| Formula | Space group | System | Functional | Remark | Result |
|---|---|---|---|---|---|
| amorphous SiO2 with 4.1 OH per 100 Å² of surface | - | tetrakis(dimethylamido)hafnium adsorbed on a full inhibitor layer of CF3COOH (bound by CF3COOH + OH* → C2O2F3* + H2O; 3.4 per nm²), 1.45 nm² supercell, gas pressure 10 Pa | transition-state theory on HSE06-D3(BJ)//r2SCAN+rVV10 | not checked against measurements; one patch of a glass that a learned potential made; the slab has a lower form; with estimated vibrations | base-10 logarithm of the equilibrium fractional coverage of the intact adsorbate at 250 °C, without reactions -15.9 |
| Ru(0001) slab with H adatoms in threefold fcc sites at full monolayer coverage | - | P atom (bonded to 3 H, and to Ru of the surface) of intact adsorbed PH3, coverage 0.99 × 10¹⁴ cm⁻² | r2SCAN ΔSCF on r2SCAN+rVV10 geometries | its lab check passed, but had no case like this | P 2p3/2 binding energy (referenced to the Fermi level, calibrated to one measured line) 131.10 eV |
| Si0.5Ge0.5(100)-(2×1):H (one H per dimer atom) | - | etch step (*Si)SiH3 + *Ge-H → *Si + *Ge + SiH4(g) (SiH4 leaving, with a neighbour's H; once the site has reacted with 2 H2), initial-state bond distances at the Si site: 1.48, 1.48 and 1.49 Å to H, 2.35 Å to another Si, with the 2.35 Å bond breaking, surface cell of 1.22 nm² | r2SCAN+rVV10 | may include the relief of strain in an etched pit; one random arrangement of the alloy | zero-point correction to the reaction energy (to the separated products) -0.07 eV |
| HCl/α-Al2O3(0001) adsorption system (15.3 molecules nm⁻², initially clean surface) | - | cell area 1.37 nm² | r2SCAN+rVV10 | a rebuilt layer, which a real surface needn't reach; from a provisional projection | mean ICOHP per Cl-Al bond, added Cl with 1 Al neighbors -6.93 eV; mean chlorine–aluminum bond order (ICOBI) for added chlorine bound to 1 Al 0.79 |
| F-terminated Si(100)-(2×1) (one F per dimer atom) | - | Si atom (bonded to 3 C and N) of intact adsorbed SiMe3(NMe2), coverage 0.85 × 10¹⁴ cm⁻² | r2SCAN ΔSCF on r2SCAN+rVV10 geometries | its lab check passed, but had no case like this | Si 2p3/2 binding energy (referenced to the vacuum level of the adsorbate-free surface, calibrated to one measured line) 107.26 eV; ΔBE(Si 2p3/2) vs. the substrate peak 1.72 eV; Si 2p3/2 initial-state shift vs. the substrate line 0.02 eV; Si 2p3/2 XPS shift due to final-state effects, measured from the substrate's own peak 1.70 eV |
| indium zinc oxide (amorphous, 1 In per 5 Zn) | - | interstitial H (charge 0; as H on metal; nearest metals Zn at 1.7 Å, Zn at 1.7 Å, Zn at 2.4 Å, Zn at 2.5 Å and Zn at 2.9 Å) | r2SCAN meta-GGA | not checked against measurements; a learned potential made the glass; the structure isn't a minimum in HSE06; this form is never the stable one in HSE06 | standard deviation σ of the entire In, Ga and H hyperfine pattern in ESR 12.5 mT; second-moment width √M_2 of the full In, Ga and H ESR hyperfine envelope omitting the nucleus with the largest share of M_2 5.3 mT; PR_spin (fraction of cell, ≈150 atoms) 0.067 |
| reaction CoCp(CO)2* → CoCp(CO)* + CO* on Co(0001) | - | - | r2SCAN+rVV10//rev-vdW-DF2 | this method puts whole depositions too far uphill; its magnetic state may differ from rev-vdW-DF2's | Δ_rE for separately adsorbed species -0.15 eV |
| a-InGaZnO4 (low density, 4.75 g/cc) | - | Zn atom (bonded to 4 O; 2.51 Å from the defect) at interstitial H (charge +1; as a hydroxyl; nearest metals Ga at 2.4 Å, Zn at 2.5 Å, Zn at 2.7 Å, Zn at 2.7 Å and Zn at 3.2 Å) | r2SCAN meta-GGA | such values missed their lab check; a learned potential made the glass | C_Q (e²qQ/h) of ⁶⁷Zn 24.6 MHz; η_Q 0.24 |
| P42/nmc tetragonal HfO2, Lu on 6.25% of cation sites, compensating O vacancies on 1.56% of O sites | - | relaxed lattice parameters and positions (zero stress), one Hf30Lu2O63 SQS, no configurational averaging | r2SCAN+rVV10 | - | theoretical density 10.562 g/cm3; effective polar phonon frequency 172 cm-1 |
| short-circuited RuAl/BaTiO3/RuAl (001) heterostructure with Ru-terminated RuAl and with BaTiO3 in the tetragonal P4mm phase | - | 17-cation-layer film, BaO termination, CsCl-structured RuAl strained to the film lattice, abrupt monodomain model, polarization pointing from the first layer to the last | r2SCAN+rVV10 | not checked against measurements; the electrode is strained by up to 5.9% | local density of states at the Fermi energy in cation plane 1 0.021 per eV per cation; local density of states at the Fermi energy in cation plane 2 0.052 per eV per cation; local density of states at the Fermi energy in cation plane 3 0.00084 per eV per cation; local density of states at the Fermi energy in cation plane 4 0.015 per eV per cation; local density of states at the Fermi energy in cation plane 5 0.00025 per eV per cation; local density of states at the Fermi energy in cation plane 6 0.020 per eV per cation |
| polar orthorhombic (Pca21) ZrO2 with Ce on 6.25% of the cation sites | - | (111) film with ε_xx = ε_yy = +2% in the film plane, one Zr30Ce2O64 SQS supercell, homogeneous reversal, former spacer layers carrying the polarization afterwards and former polar layers acting as spacers | DFT-LDA | the same calculation in r2SCAN+rVV10 missed its lab check; real films switch at far lower fields | forward intrinsic coercive field (maximum-slope estimate from the switching path) 5.7 MV/cm; intrinsic coercive field from the maximum slope of the switching path, backward 6.0 MV/cm |
| otherwise clean In0.5Ga0.5P(110) | - | reaction CH3* + H* → CH4(g) (recombinative desorption) at two bonded surface atoms (Ga-CH3 and P-H), 1.36 nm² cell | rev-vdW-DF2//r2SCAN+rVV10 | not checked against measurements; one random arrangement of the alloy | overall reaction energy, products separated -0.01 eV; reaction energy, final state = products on the surface before desorption -0.15 eV; E_des of the gaseous product 0.14 eV |
| CH2CH2CCCHCHC* → CHCH2CCCHCHC* + H* on Ir(211) | - | - | r2SCAN+rVV10//rev-vdW-DF2 | the same calculation in rev-vdW-DF2 missed its lab check | forward barrier E_a,fwd, referenced to the adsorbed reactant 0.32 eV |
| gaseous TiCl4(PMe3)⁺ | - | doublet, cation of: tetrachloro(trimethylphosphine)titanium | ωB97X-D3(BJ) | - | shortest center-to-ligand Ti-Cl distance 2.123 Å; maximum Ti–Cl distance (central atom to ligand) 2.172 Å; interatomic distance d(Ti-P) 3.299 Å; minimum bond angle θ(Cl–Ti–Cl) 109 °; largest Cl–Ti–Cl bond angle 110 °; smallest ∠(Cl–Ti–P) 70 ° |
| adatom of O on free-standing monolayer ZrNCl (β) | - | - | r2SCAN+rVV10 | the same atoms are lower as another defect; not checked against measurements | formation energy of the neutral defect relative to gas-phase O2 1.37 eV |
| a-In–Ga–Zn–O with cation ratio In:Ga:Zn = 3:1:2 | - | O atom (bonded to 2 In and 1 Ga at 1.99 to 2.32 Å), sample 2, generated by quenching, no defect introduced | HSE06 on r2SCAN geometries | such values missed their lab check; a learned potential made the glass | ¹⁷O quadrupole coupling constant (C_Q) 4.68 MHz |
| bare Mo(110) | - | reaction Ru(EtCp)2 → C14H17Ru* + H* (by C-H scission; Ru(EtCp)2 = bis(ethylcyclopentadienyl)ruthenium) at a full inhibitor layer of butanal (bound by butanal → C4H7O* + ½ H2; 5.9 per nm²), less one molecule per cell,, 1.54 nm² cell | r2SCAN+rVV10 | not checked against measurements | transition-state energy referenced to the reactants at infinite separation 1.25 eV; ΔE‡ (from the adsorbed state) 1.95 eV; inhibitor-induced shift in transition-state energy (inhibited minus uninhibited surface, each at its best site) 4.34 eV; reaction energy before product desorption, relative to the separated reactants 0.45 eV |
| CaF2 (calcium difluoride) | #225 | vacancy-H pair (V_Ca–H_i), minimum-energy configuration at every charge state | r2SCAN meta-GGA | not checked against measurements | charge-state transition level (1−/0) referenced to the VBM 0.54 eV; rate of change with pressure of E_T − E_V for the (0/-1) level 31 meV/GPa; d(E_C − E_T)/dp, 0/-1 level 36 meV/GPa |
| bare TiN(100) surface | - | Mo atom (bonded to 2 O and 2 Cl, and to N of the surface) of intact adsorbed MoO2Cl2, coverage 0.86 × 10¹⁴ cm⁻² | PBEsol ΔSCF on r2SCAN+rVV10 geometries | its lab check passed, but had no case like this; its calibration, in a metal, may not carry over; less sure for a transition metal in a compound | Mo 3d5/2 binding energy (referenced to the Fermi level, calibrated to one measured line) 229.11 eV |
| m-hafnium(IV) oxide | - | Si-O pair (Si_Hf–O_i), charge -1, spin 1/2, about C1 symmetry, nucleus: O with 1 O at 1.98 Å and 3 Hf at 2.14 to 2.16 Å, with the most spin | r2SCAN on HSE06 geometries | this charge is never the stable one; in a test radical the isotropic part was over 25% off the all-electron value | isotropic ¹⁷O hyperfine constant A_iso -82.3 MHz; oxygen-17 anisotropic hyperfine constant b, defined by A∥ = a + 2b -73.7 MHz |
| magnesium–chromium neutral-atom pair in isolation | - | lowest state found, head-on (180° c.m. scattering), c.m. energies | scalar-relativistic LDA | not checked against measurements | closest-approach distance at 1 eV 2.011 Å; closest-approach distance at 3 eV 1.795 Å; closest-approach distance at 10 eV 1.457 Å; closest-approach distance at 30 eV 1.166 Å; closest-approach distance at 100 eV 0.889 Å; closest-approach distance at 300 eV 0.630 Å |
| a regular Si-O bond near the interface of amorphous SiO2 on amorphous InGaZnO4 (model 2) | - | 2.1 Å into the amorphous SiO2 from interface 1, total charge 0, reaction: Si-O + a free H atom → Si• + H-O | LC-ωPBE | one path at one site in one model; an end point may not be fully relaxed; a higher saddle may be missing; more than one step, with one saddle converged; the path dips below its start; not checked against measurements | barrier for the forward reaction 1.00 eV |
| monoclinic ZrO2 (P21/c) | - | epitaxially strained to the (111) plane of the polar phase at 0% biaxial strain, in its own lowest-energy orientation | HSE06 on r2SCAN+rVV10 geometries | not checked against measurements; the monoclinic phase is strongly distorted | total energy difference with respect to the Pca2_1 ferroelectric film 16.1 meV per formula unit |
| IrAl | Pm-3m | - | PBEsol + non-self-consistent spin-orbit coupling on rescaled r2SCAN geometries | - | bulk density of states at the Fermi energy 0.198 states/(eV atom) |